Calculated properties

With r²SCAN, we obtain for LiSn2 (I4_1/amd) a solar absorptance of a flat surface of 21 %, a plasmonic quality factor −ε1/ε2 at 250 nm of 1.80, a reflectivity R(λ = 250 nm) of 71 % and a light transmittance τv of a layer of thickness 10 nm under daylight illumination of 17 %.
With r²SCAN, we obtain for LiMgPt (F-43m) a solar absorptance of a flat surface of 39 %, a plasmonic quality factor −ε1/ε2 at 633 nm of 0.10, a reflectivity R(λ = 633 nm) of 52 %, a light transmittance τv of a layer of thickness 10 nm under daylight illumination of 26 %, a reflectance difference between polarizations at 633 nm of 0 points and an ωp,mid/ωp,max (principal values) of 1.
With r²SCAN, we obtain for Mg5Pd (P4/mmm) a solar absorptance of a flat surface of 17 %, a plasmonic quality factor −ε1/ε2 at 532 nm of 2.41, a reflectivity R(λ = 532 nm) of 85 % and a light transmittance τv of a layer of thickness 10 nm under daylight illumination of 24 %.
Calculations on IrO4Rh (P2/c) with r²SCAN yield a solar absorptance of a flat surface of 62 % and a light transmittance τv of a layer of thickness 200 nm under daylight illumination of 0.0 %.
With r²SCAN, we obtain for C14 YMg2 (P63/mmc) a solar absorptance of a flat surface of 35 %, a plasmonic quality factor −ε1/ε2 at 250 nm of 0.55, a reflectivity R(λ = 250 nm) of 49 % and a reflectance difference between polarizations at 250 nm of 6 points.
Calculations on ScTe4Th2 (C2/m) with r²SCAN+rVV10 yield a solar absorptance of a flat surface of 64 %, a plasmonic quality factor −ε1/ε2 at 633 nm of 0.00, a reflectivity R(λ = 633 nm) of 28 %, a light transmittance τv of a layer of thickness 200 nm under daylight illumination of 1 %, a reflectance difference between polarizations at 633 nm of 5 points and an ωp,mid/ωp,max (principal values) of 0.88.
With r²SCAN, we obtain for LiSn (Pmma) a solar absorptance of a flat surface of 25 %, a plasmonic quality factor −ε1/ε2 at 800 nm of 0.28, a reflectivity R(λ = 800 nm) of 73 %, a light transmittance τv of a layer of thickness 10 nm under daylight illumination of 19 %, a reflectance difference between polarizations at 800 nm of 37 points and an ωp,mid/ωp,max (principal values) of 0.70.
Calculations on As2P7Sn12 (P-3m1) with r²SCAN yield a solar absorptance of a flat surface of 32 %, a plasmonic quality factor −ε1/ε2 at 633 nm of 0.36, a reflectivity R(λ = 633 nm) of 73 %, a light transmittance τv of a layer of thickness 10 nm under daylight illumination of 9 %, a reflectance difference between polarizations at 633 nm of 2 points and an ωp,mid/ωp,max (principal values) of 1.
With r²SCAN, we obtain for Ti5Al2C3 (R-3m) a solar absorptance of a flat surface of 49 %, a plasmonic quality factor −ε1/ε2 at 532 nm of 0.00, a reflectivity R(λ = 532 nm) of 45 % and a light transmittance τv of a layer of thickness 10 nm under daylight illumination of 27 %.
Calculations on AlAuTi (P6_3/mmc) with r²SCAN+rVV10 yield a solar absorptance of a flat surface of 47 %, a plasmonic quality factor −ε1/ε2 at 633 nm of 0.00, a reflectivity R(λ = 633 nm) of 54 %, a light transmittance τv of a layer of thickness 10 nm under daylight illumination of 25 %, a reflectance difference between polarizations at 633 nm of 4 points and an average interband ε2 from 800 to 2500 nm of 32.0.
Calculations on Al3Pt2Ti (Pn-3m) with r²SCAN yield a solar absorptance of a flat surface of 47 %, a plasmonic quality factor −ε1/ε2 at 633 nm of 0.00, a reflectivity R(λ = 633 nm) of 39 %, a light transmittance τv of a layer of thickness 10 nm under daylight illumination of 27 %, a reflectance difference between polarizations at 633 nm of 0 points and an ωp,mid/ωp,max (principal values) of 1.
With r²SCAN+rVV10, we obtain for As2BaCu2Na (P-3m1) a solar absorptance of a flat surface of 58 %, a plasmonic quality factor −ε1/ε2 at 1550 nm of 0.05, a reflectivity R(λ = 1550 nm) of 55 % and a reflectance difference between polarizations at 1550 nm of 35 points.
Calculations on In2NSr4 (I4_1/amd) with r²SCAN+rVV10 yield a solar absorptance of a flat surface of 54 %, a plasmonic quality factor −ε1/ε2 at 633 nm of 0.00, a reflectivity R(λ = 633 nm) of 49 %, a light transmittance τv of a layer of thickness 10 nm under daylight illumination of 31 %, a reflectance difference between polarizations at 633 nm of 3 points and an ωp,mid/ωp,max (principal values) of 1.
With r²SCAN, we obtain for TiMoRe (P-3m1) a solar absorptance of a flat surface of 36 %, a plasmonic quality factor −ε1/ε2 at 633 nm of 0.00, a reflectivity R(λ = 633 nm) of 56 %, a light transmittance τv of a layer of thickness 10 nm under daylight illumination of 17 %, a reflectance difference between polarizations at 633 nm of 4 points and an average interband ε2 from 800 to 2500 nm of 43.1.
With r²SCAN, we obtain for ScAl2B6 (P6/mmm) a solar absorptance of a flat surface of 45 %, a plasmonic quality factor −ε1/ε2 at 555 nm of 0.00, a reflectivity R(λ = 555 nm) of 48 %, a light transmittance τv of a layer of thickness 10 nm under daylight illumination of 35 %, a reflectance difference between polarizations at 555 nm of 13 points and an ωp,mid/ωp,max (principal values) of 0.50.
With r²SCAN, we obtain for B5BeLuY2 (Amm2) a solar absorptance of a flat surface of 50 %, a plasmonic quality factor −ε1/ε2 at 633 nm of 0.12 and a reflectivity R(λ = 633 nm) of 46 %.
Calculations on MgWB4 (Cmmm) with r²SCAN yield a solar absorptance of a flat surface of 56 %, a plasmonic quality factor −ε1/ε2 at 633 nm of 0.00, a reflectivity R(λ = 633 nm) of 45 % and a light transmittance τv of a layer of thickness 10 nm under daylight illumination of 26 %.
Calculations on Ca4In3N3Sr2 (Cmcm) with r²SCAN+rVV10 yield a solar absorptance of a flat surface of 55 %, a plasmonic quality factor −ε1/ε2 at 1064 nm of 0.18, a reflectivity R(λ = 1064 nm) of 49 %, a light transmittance τv of a layer of thickness 10 nm under daylight illumination of 38 %, a reflectance difference between polarizations at 1064 nm of 64 points and an ωp,mid/ωp,max (principal values) of 0.78.
With r²SCAN, we obtain for NaIrB (P4/nmm) a solar absorptance of a flat surface of 60 %, a plasmonic quality factor −ε1/ε2 at 633 nm of 0.00, a reflectivity R(λ = 633 nm) of 26 %, a light transmittance τv of a layer of thickness 10 nm under daylight illumination of 62 %, a reflectance difference between polarizations at 633 nm of 18 points and an ωp,mid/ωp,max (principal values) of 1.
With r²SCAN, we obtain for TiOsP (P-62m) a solar absorptance of a flat surface of 46 %, a plasmonic quality factor −ε1/ε2 at 633 nm of 0.00, a reflectivity R(λ = 633 nm) of 52 %, a light transmittance τv of a layer of thickness 10 nm under daylight illumination of 18 % and a reflectance difference between polarizations at 633 nm of 3 points.
With r²SCAN, we obtain for SrCaCu4As4 (P4mm) a solar absorptance of a flat surface of 48 %, a plasmonic quality factor −ε1/ε2 at 800 nm of 0.79, a reflectivity R(λ = 800 nm) of 57 %, a light transmittance τv of a layer of thickness 10 nm under daylight illumination of 48 % and a reflectance difference between polarizations at 800 nm of 50 points.
Calculations on In2Pd4Pt5Sn (P4/mmm) with r²SCAN yield a solar absorptance of a flat surface of 37 %, a plasmonic quality factor −ε1/ε2 at 633 nm of 0.17, a reflectivity R(λ = 633 nm) of 66 %, a light transmittance τv of a layer of thickness 10 nm under daylight illumination of 15 %, a reflectance difference between polarizations at 633 nm of 2 points and an ωp,mid/ωp,max (principal values) of 1.
Calculations on AgSbSn2Te4 (Cmmm) with r²SCAN+rVV10 yield a solar absorptance of a flat surface of 31 %, a plasmonic quality factor −ε1/ε2 at 633 nm of 0.13, a reflectivity R(λ = 633 nm) of 71 %, a light transmittance τv of a layer of thickness 10 nm under daylight illumination of 8 %, a reflectance difference between polarizations at 633 nm of 3 points and an average interband ε2 from 800 to 2500 nm of 43.5.
Calculations on Au4Ca3 (R-3) with r²SCAN yield a solar absorptance of a flat surface of 38 %, a plasmonic quality factor −ε1/ε2 at 633 nm of 0.34, a reflectivity R(λ = 633 nm) of 58 %, a light transmittance τv of a layer of thickness 10 nm under daylight illumination of 32 %, a reflectance difference between polarizations at 633 nm of 4 points and an ωp,mid/ωp,max (principal values) of 0.93.
Calculations on Al6Rh4Y (P-6m2) with r²SCAN yield a solar absorptance of a flat surface of 35 %, a plasmonic quality factor −ε1/ε2 at 633 nm of 0.29, a reflectivity R(λ = 633 nm) of 59 %, a light transmittance τv of a layer of thickness 10 nm under daylight illumination of 28 %, a reflectance difference between polarizations at 633 nm of 14 points and an average interband ε2 from 800 to 2500 nm of 51.3.
With r²SCAN, we obtain for LuNiSi (Pnma) a solar absorptance of a flat surface of 49 %, a plasmonic quality factor −ε1/ε2 at 633 nm of 0.00, a reflectivity R(λ = 633 nm) of 50 % and a light transmittance τv of a layer of thickness 10 nm under daylight illumination of 29 %.
With r²SCAN, we obtain for Ca2Pd2Ga (C2/c) a solar absorptance of a flat surface of 37 %, a plasmonic quality factor −ε1/ε2 at 633 nm of 0.49, a reflectivity R(λ = 633 nm) of 63 % and a light transmittance τv of a layer of thickness 10 nm under daylight illumination of 35 %.
Calculations on KRu2Ge2 (Fddd) with r²SCAN yield a solar absorptance of a flat surface of 53 %, a plasmonic quality factor −ε1/ε2 at 633 nm of 0.00, a reflectivity R(λ = 633 nm) of 42 %, a light transmittance τv of a layer of thickness 10 nm under daylight illumination of 34 %, a reflectance difference between polarizations at 633 nm of 14 points and an average interband ε2 from 800 to 2500 nm of 20.7.
With r²SCAN, we obtain for Heusler PbPd2Y a solar absorptance of a flat surface of 41 %, a plasmonic quality factor −ε1/ε2 at 633 nm of 0.86, a reflectivity R(λ = 633 nm) of 66 % and a light transmittance τv of a layer of thickness 10 nm under daylight illumination of 48 %.
With r²SCAN, we obtain for indium bismuthide (P4/nmm) a solar absorptance of a flat surface of 38 %, a plasmonic quality factor −ε1/ε2 at 250 nm of 1.13, a reflectivity R(λ = 250 nm) of 65 %, a light transmittance τv of a layer of thickness 10 nm under daylight illumination of 11 %, a reflectance difference between polarizations at 250 nm of 3 points and an ωp,mid/ωp,max (principal values) of 1.
Calculations on SrAlSn (P3m1) with r²SCAN yield a solar absorptance of a flat surface of 56 %, a plasmonic quality factor −ε1/ε2 at 800 nm of 0.00, a reflectivity R(λ = 800 nm) of 33 %, a light transmittance τv of a layer of thickness 10 nm under daylight illumination of 25 %, a reflectance difference between polarizations at 800 nm of 0 points and an ωp,mid/ωp,max (principal values) of 1.
With r²SCAN, we obtain for CaPo6Te2 (P4/nmm) a solar absorptance of a flat surface of 12 %, a plasmonic quality factor −ε1/ε2 at 350 nm of 2.05, a reflectivity R(λ = 350 nm) of 70 %, a light transmittance τv of a layer of thickness 10 nm under daylight illumination of 38 %, a reflectance difference between polarizations at 350 nm of 7 points and an ωp,mid/ωp,max (principal values) of 1.